{"formula": "HfSiP", "sg": "P4/nmm", "xc": "r²SCAN", "worst-axis resistivity scaling figure of merit ρ0 × λ [×10⁻¹⁶ Ω m²]": 49.2}
{"formula": "V3W2Mo", "sg": "Cmmm", "xc": "r²SCAN", "worst-axis resistivity scaling figure of merit ρ0 × λ [×10⁻¹⁶ Ω m²]": 7.97}
{"formula": "Zr2RhSi", "sg": "Pmc21", "xc": "r²SCAN", "worst-axis resistivity scaling figure of merit ρ0 × λ [×10⁻¹⁶ Ω m²]": 32.1}
{"formula": "Mg6IrIn2", "sg": "P-62m", "xc": "r²SCAN", "worst-axis resistivity scaling figure of merit ρ0 × λ [×10⁻¹⁶ Ω m²]": 19.4}
{"formula": "GaCr3VSe8", "sg": "R3m", "xc": "r²SCAN", "worst-axis resistivity scaling figure of merit ρ0 × λ [×10⁻¹⁶ Ω m²]": 198, "current spin polarization [%]": 67}
{"formula": "TlAgMn2Br8", "sg": "P-3", "xc": "r2SCAN+U+rVV10", "worst-axis resistivity scaling figure of merit ρ0 × λ [×10⁻¹⁶ Ω m²]": 360, "current spin polarization [%]": 100}
{"formula": "Fe2Sb3Se", "sg": "Pm", "xc": "r²SCAN", "worst-axis resistivity scaling figure of merit ρ0 × λ [×10⁻¹⁶ Ω m²]": 61.8, "current spin polarization [%]": -4}
{"formula": "Zr2VZn", "sg": "P4/mmm", "xc": "r²SCAN", "worst-axis resistivity scaling figure of merit ρ0 × λ [×10⁻¹⁶ Ω m²]": 41.7}
{"formula": "HfTi3Sb2As2", "sg": "P3m1", "xc": "r²SCAN", "worst-axis resistivity scaling figure of merit ρ0 × λ [×10⁻¹⁶ Ω m²]": 49.2}
{"formula": "Sc2Ir3In", "sg": "P-3m1", "xc": "r²SCAN", "worst-axis resistivity scaling figure of merit ρ0 × λ [×10⁻¹⁶ Ω m²]": 91.8}
{"formula": "SrRhSi", "sg": "P4/nmm", "xc": "r2SCAN+rVV10", "worst-axis resistivity scaling figure of merit ρ0 × λ [×10⁻¹⁶ Ω m²]": 23.1}
{"formula": "HfZr4Ru5", "sg": "P4/mmm", "xc": "r²SCAN", "worst-axis resistivity scaling figure of merit ρ0 × λ [×10⁻¹⁶ Ω m²]": 21.1}
{"formula": "Zr3Fe8Ga", "sg": "P3m1", "xc": "r²SCAN", "worst-axis resistivity scaling figure of merit ρ0 × λ [×10⁻¹⁶ Ω m²]": 29.0, "current spin polarization [%]": 46}
{"formula": "Ba3Pd9SbP2", "sg": "P-3m1", "xc": "r²SCAN", "worst-axis resistivity scaling figure of merit ρ0 × λ [×10⁻¹⁶ Ω m²]": 52.4}
{"formula": "SrCa3Cu2", "sg": "C2/m", "xc": "r²SCAN", "worst-axis resistivity scaling figure of merit ρ0 × λ [×10⁻¹⁶ Ω m²]": 25.1}
{"formula": "Sc4CoTe", "sg": "P21/m", "xc": "r²SCAN", "worst-axis resistivity scaling figure of merit ρ0 × λ [×10⁻¹⁶ Ω m²]": 63.8}
{"formula": "Sc4Nb2Ge3C3", "sg": "C2/c", "xc": "r²SCAN", "worst-axis resistivity scaling figure of merit ρ0 × λ [×10⁻¹⁶ Ω m²]": 54.8}
{"formula": "In5Ga4", "sg": "C2/m", "xc": "r²SCAN", "worst-axis resistivity scaling figure of merit ρ0 × λ [×10⁻¹⁶ Ω m²]": 14.7}
{"formula": "La2NiPt4Sn3", "sg": "P-4m2", "xc": "r²SCAN", "worst-axis resistivity scaling figure of merit ρ0 × λ [×10⁻¹⁶ Ω m²]": 41.6, "current spin polarization [%]": 6}
{"formula": "Ir2FeAl", "sg": "P4/mmm", "xc": "r²SCAN", "worst-axis resistivity scaling figure of merit ρ0 × λ [×10⁻¹⁶ Ω m²]": 159}
{"formula": "Pt2O3", "sg": "Cmmm", "xc": "r²SCAN", "worst-axis resistivity scaling figure of merit ρ0 × λ [×10⁻¹⁶ Ω m²]": 67.7}
{"formula": "Mg5RhAu4", "sg": "P4/mmm", "xc": "r²SCAN", "worst-axis resistivity scaling figure of merit ρ0 × λ [×10⁻¹⁶ Ω m²]": 16.0}
{"formula": "Ag2Zn6Ga3", "sg": "P-1", "xc": "r²SCAN", "worst-axis resistivity scaling figure of merit ρ0 × λ [×10⁻¹⁶ Ω m²]": 15.8}
{"formula": "Ca2Cu4ZnGe3", "sg": "P-4m2", "xc": "r²SCAN", "worst-axis resistivity scaling figure of merit ρ0 × λ [×10⁻¹⁶ Ω m²]": 17.3}